According to SG4, TaVPt14 (P4/mmm) has a DOS within ~0.4 eV of E_F of 0.982 states/eV per atom.
According to DFT-HSE06, ScPdGa5 (P4/mmm) has a DOS within ~0.4 eV of E_F of 0.276 states/eV per atom.
At the DFT-PBEsol level, MgYAuCu (F-43m) shows a DOS within ~0.4 eV of E_F of 0.596 states/eV per atom.
According to optB88-vdW, Re substituting for Ti (site 1 of 2) in TiAl3 (I4/mmm) (25% Re) has a DOS within ~0.4 eV of E_F of 0.464 states/eV per atom.
At the rMS-RPBEl level, a free-standing 2D crystal of NbMoSe4 shows a DOS within ~0.4 eV of E_F of 0.523 states/eV per atom.
At the DFT (LDA) level, NbRh (P4/mmm) shows a DOS within ~0.4 eV of E_F of 0.883 states/eV per atom.
According to DFT-r2SCAN, a Pb_In center in InTe (Fm-3m) (1 in every 16 substituted) has a DOS within ~0.4 eV of E_F of 0.428 states/eV per atom.
At the r2SCAN+rVV10+SOC level, Ti3Ta2NbRu6 (P-3m1) shows a DOS within ~0.4 eV of E_F of 0.990 states/eV per atom.